Calculated properties

At the GGA-PBEsol level, monoclinic AsAuKRb (space group P2$_1$/m) (remark: doubtful) shows an ε(0) of 12.8.

At the HSE level, tetragonal InRh$_2$Zn (space group P4/mmm) (at the lattice parameters of Rh$_2$ZnAl) (remark: without LO-TO splitting) shows a maximum zone-center phonon frequency (no LO-TO splitting) of 262 cm-1.

According to HSE, trigonal ordered Cd$_{0.5}$Mg$_{0.5}$S$_{0.5}$Se$_{0.5}$ (space group P3m1) has a theoretical VBM–CBM gap of 2.28 eV.

At the r2SCAN-L level, KMgCdInSe2S2 (space group C2) shows an average volume per atom of 27.9 Å³ per atom.

According to optB88-vdW, cubic potassium zinc trifluoride (under an applied pressure of 15 GPa) has a theoretical E$_g$ (direct) of 6.700 eV.

At the GGA-PBEsol level, LiS (space group P-1) shows a softest optical mode frequency at q = 0 (negative if unstable) of 173.0 cm-1, a mean κ$_{lat}$ (T = 300 K) of 5.111 W/(m K) and an isotropic average of the lattice thermal conductivity tensor at 300 K in the absence of isotopic disorder of 5.146 W/(m K).

At the r2SCAN+rVV10 level, La3Tl3S3TeSe2 (space group Cm) shows a theoretical E$_g$ (direct) of 2.025 eV.

At the optB86b-vdW level, trigonal H$_6$LiNaO$_6$Pt (space group P3) (remark: doubtful) shows a directionally averaged hole effective mass (harmonic mean) of 3.041 m_0.

According to PET-OMAD-S (machine-learned potential), cubic F$_3$RbTa (space group Pm-3m) (-2.25% equibiaxial strain in (001), other strain components zero) (remark: without LO-TO splitting) has a maximum zone-center phonon frequency (no LO-TO splitting) of 526 cm-1.

According to r²SCAN, orthorhombic ordered Cd$_{0.25}$Zn$_{0.75}$O (space group Amm2) has a mass density of 5.721 g/cm³, a ⟨d$_{NN}$⟩ of 1.986 Å, a length of lattice vector a of 3.316 Å, a lattice constant b of 7.860 Å, a unit cell dimension c of 8.296 Å and a mean distance d$_{avg}$ of the 4 nearest atoms from the Cd site of 2.176 Å.

At the r2SCAN-L level, HfTi3P4 (space group Pm-3m) (on the lattice of HfZr3P4) shows a DOS within ~0.2 eV of E$_F$ of 0.795 states/eV per atom.

At the r2SCAN+D3(BJ)-ATM level, monoclinic rubidium bisulfide (space group P2$_1$/m) ((010) plane strained biaxially by +0.75%) shows a strain-induced change in total energy of 0.196 meV per atom and an average in-plane stress (tensile positive) of 0.164 GPa.